MgSb [Pbca] by r²SCAN+rVV10 -> magnetic moment 0.00 μB per atom